Computed values

- gas-phase reaction HfCpCl3 + B(OH)(OSiH3)2 → Hf(OB(OSiH3)2)Cl3 + CpH, second reactant: a molecular model of boron's hydroxyl; surface modeled: silica: ωB97X-D3(BJ) (remark: the new group bends back onto the metal, which a surface may not allow) length of the newly formed Hf–O bond in the first product 2.00 Å, Mayer bond order between the newly bonded Hf and O atoms in the first product 0.94, Hirshfeld charge of Hf in the first product 0.70 e
- first intermediate in the aqueous cleavage of the Hf-O bond of Hf(OSiH3)2(OH)-OSiH3 (a cluster model of a silicate of Hf) by F⁻, 3 further explicit waters, etchant at 1 mol/L, a path on which the metal first binds the new group; at this point: with the bond whole and a new group other than water on the metal: B3LYP-D4/C-PCM Hf–O(leaving group) distance 2.046 Å, interatomic distance between Hf and F in the new bond 2.036 Å, angle between the newly formed bond and the leaving-group bond 172 degrees
- the gas-phase protolysis Hf(CH3O)4 + N2H4 → Hf(NH2NH)(CH3O)3 + CH3OH: ωB97X-D3(BJ) Hf–O bond distance (reacting bond, first reactant) 1.93 Å, Mayer's bond order for the reacting hafnium-oxygen bond in the first-listed reactant 0.98, Hf Hirshfeld charge (first reactant) 0.88 e, length of the reacting H–N bond in the second reactant 1.02 Å, Mayer bond index for the H-N bond that reacts in the second reactant 0.99
- third transition state in the aqueous cleavage of the Hf-O bond of Hf(OH)3-OZr(OH)3 (a cluster model of doped or mixed HfO2) by H2O2 (keeping its O-O bond), 3 further explicit waters, etchant at 1 mol/L, a path on which the metal first binds the new group; at this point: H transfer: B3LYP-D4/C-PCM Hf–O(leaving group) distance 2.173 Å, imaginary frequency (absolute value) 463 cm⁻¹
- the transition state in the aqueous cleavage of the Hf-O bond of Hf(OH)3-OY(OH)2(H2O) (a cluster model of doped or mixed HfO2) by water, 3 further explicit waters, in pure water, hydrolysis; at this point: Hf-O breaks: B3LYP-D4/C-PCM Hf–O(leaving group) distance 2.684 Å, imaginary frequency (absolute value) 77 cm⁻¹
- the first intermediate in the aqueous cleavage of the Hf-O bond of HfF3-OHf(OH)3 (a cluster model of HfO2) by H3PO4, 3 further explicit waters, etchant at 1 mol/L, a path on which the metal first binds the new group; at this point: with the bond whole and a new group other than water on the metal: B3LYP-D4/C-PCM Hf–O(leaving group) distance 2.020 Å
- fourth transition state in the aqueous cleavage of the Hf-O bond of HfF3-OSi(OH)3 (a cluster model of a silicate of Hf) by H3PO4, 3 further explicit waters, etchant at 1 mol/L, a path on which the metal first binds the new group; at this point: Hf-O breaks: B3LYP-D4/C-PCM Hf–O(leaving group) distance 2.892 Å, imaginary frequency (absolute value) 71 cm⁻¹
- the gas-phase protolysis HfF4 + CH3CH(CH3)OH → Hf(CH3CH(CH3)O)F3 + HF: ωB97X-D3(BJ) length of the newly formed Hf–O bond in the first product 1.90 Å, Mayer bond order between the newly bonded Hf and O atoms in the first product 1.07, Hirshfeld charge of Hf in the first product 0.98 e, length of the newly formed H–F bond in the second product 0.93 Å, Mayer bond index for the H-F bond formed in the second product 0.97
- second transition state in the aqueous cleavage of the Hf-O bond of Hf(OSiH3)2(OH)-OSiH3 (a cluster model of a silicate of Hf) by H2O2 (keeping its O-O bond), 3 further explicit waters, etchant at 1 mol/L, a path on which the metal first binds the new group; at this point: 2 H transfers: B3LYP-D4/C-PCM Hf–O(leaving group) distance 2.202 Å, imaginary frequency (absolute value) 656 cm⁻¹